Computed values

K5H4Cl (R-3m) by r2SCAN shifted to the HSE06 gap -> threshold energy for direct absorption of 1 per micrometer 4.68 eV, theoretical absorption edge offset above E$_{g}$ 0.00 eV, threshold energy for direct absorption of 10 per micrometer 4.73 eV, coefficient of direct absorption for 589 nm light 0.00 per μm, ideal solar cell efficiency for a 0.5 μm thick absorber with direct absorption only 0.0 %
PaTiO$_{4}$Cl (C2/m) by r2SCAN shifted to the HSE06 gap -> threshold energy for direct absorption of 1 per micrometer 4.29 eV, theoretical absorption edge offset above E$_{g}$ 0.29 eV, threshold energy for direct absorption of 10 per micrometer 4.45 eV, coefficient of direct absorption for 589 nm light 0.00 per μm, ideal solar cell efficiency for a 0.5 μm thick absorber with direct absorption only 0.0 %
SrFe$_{3}$O(PO$_{4}$)$_{3}$ (P2$_{1}$/m) by r2SCAN+U shifted to the HSE06 gap -> threshold energy for direct absorption of 1 per micrometer 3.64 eV, theoretical absorption edge offset above E$_{g}$ 0.33 eV, threshold energy for direct absorption of 10 per micrometer 3.94 eV, coefficient of direct absorption for 589 nm light 0.00 per μm, ideal solar cell efficiency for a 0.5 μm thick absorber with direct absorption only 0.8 %
MgZn$_{2}$O$_{3}$ (P$\bar{3}$m1) by r2SCAN shifted to the HSE06 gap -> threshold energy for direct absorption of 1 per micrometer 4.70 eV, theoretical absorption edge offset above E$_{g}$ 0.94 eV, threshold energy for direct absorption of 10 per micrometer 5.06 eV, coefficient of direct absorption for 589 nm light 0.00 per μm, ideal solar cell efficiency for a 0.5 μm thick absorber with direct absorption only 0.0 %
Cs3AuI2 (Immm) by r2SCAN+rVV10 shifted to the HSE06 gap -> threshold energy for direct absorption of 1 per micrometer 3.95 eV, theoretical absorption edge offset above E$_{g}$ 0.14 eV, threshold energy for direct absorption of 10 per micrometer 4.01 eV, coefficient of direct absorption for 589 nm light 0.00 per μm, ideal solar cell efficiency for a 0.5 μm thick absorber with direct absorption only 0.0 %
NaCuAlF6 (P-31c) by r2SCAN shifted to the HSE06 gap -> threshold energy for direct absorption of 1 per micrometer 4.47 eV, theoretical absorption edge offset above E$_{g}$ 0.05 eV, threshold energy for direct absorption of 10 per micrometer 7.29 eV, coefficient of direct absorption for 589 nm light 0.00 per μm, ideal solar cell efficiency for a 0.5 μm thick absorber with direct absorption only 0.0 %
CsLi2CeBr6 (R-3) by r2SCAN+U shifted to the HSE06 gap -> threshold energy for direct absorption of 1 per micrometer 6.19 eV, theoretical absorption edge offset above E$_{g}$ 1.36 eV, threshold energy for direct absorption of 10 per micrometer 7.23 eV, coefficient of direct absorption for 589 nm light 0.00 per μm, ideal solar cell efficiency for a 0.5 μm thick absorber with direct absorption only 0.0 %
Rb$_{3}$AuCl$_{2}$ (I4/mmm) by r2SCAN+rVV10 shifted to the HSE06 gap -> threshold energy for direct absorption of 1 per micrometer 3.38 eV, theoretical absorption edge offset above E$_{g}$ 0.00 eV, threshold energy for direct absorption of 10 per micrometer 3.40 eV, coefficient of direct absorption for 589 nm light 0.00 per μm, ideal solar cell efficiency for a 0.5 μm thick absorber with direct absorption only 1.8 %
C$_{16}$H$_{18}$BrNO$_{4}$ (P2$_{1}$) by r2SCAN+rVV10 shifted to the HSE06 gap -> threshold energy for direct absorption of 1 per micrometer 3.37 eV, theoretical absorption edge offset above E$_{g}$ 0.03 eV, threshold energy for direct absorption of 10 per micrometer 4.00 eV, coefficient of direct absorption for 589 nm light 0.00 per μm, ideal solar cell efficiency for a 0.5 μm thick absorber with direct absorption only 1.7 %
CuPd$_{2}$F$_{6}$ (C2/c) by r2SCAN+rVV10 shifted to the HSE06 gap -> threshold energy for direct absorption of 1 per micrometer 2.92 eV, theoretical absorption edge offset above E$_{g}$ 0.11 eV, threshold energy for direct absorption of 10 per micrometer 2.97 eV, coefficient of direct absorption for 589 nm light 0.00 per μm, ideal solar cell efficiency for a 0.5 μm thick absorber with direct absorption only 5.3 %
Li$_{2}$TlYBr$_{6}$ (R3) by r2SCAN+rVV10 shifted to the HSE06 gap -> threshold energy for direct absorption of 1 per micrometer 4.72 eV, theoretical absorption edge offset above E$_{g}$ 0.07 eV, threshold energy for direct absorption of 10 per micrometer 4.75 eV, coefficient of direct absorption for 589 nm light 0.00 per μm, ideal solar cell efficiency for a 0.5 μm thick absorber with direct absorption only 0.0 %
Hf$_{2}$ON$_{2}$ (C2/c) by r2SCAN shifted to the HSE06 gap -> threshold energy for direct absorption of 1 per micrometer 3.53 eV, theoretical absorption edge offset above E$_{g}$ 0.16 eV, threshold energy for direct absorption of 10 per micrometer 3.82 eV, coefficient of direct absorption for 589 nm light 0.00 per μm, ideal solar cell efficiency for a 0.5 μm thick absorber with direct absorption only 1.1 %